Calculated properties

We ran r2SCAN on YCo2Cu (space group R3m) and found that its resistivity times mean free path along worst axis is 24.2 ×10⁻¹⁶ Ω m² and its spin polarisation of current is 43 %.